a vacuum-separated ZrO$_2$ (011) slab containing 8 cation planes and constructed from the non-centrosymmetric orthorhombic structure (space group Pca2_1) (c-axis polarization, per 38 Å² cell: 2 extra F⁻ on the positive side, 2 F in place of O on the negative side) was studied in r2SCAN+rVV10 (remark: not checked against measurements; it may have no barrier to the lower form; only metastable), where its mean M–(μ_3-O) bond distance on the face with negative bound charge equals 2.14 angstrom and its mean net atomic charge from Bader analysis for oxygen bonded to 3 cations on the face at the negative end of the polarisation equals -1.30 e.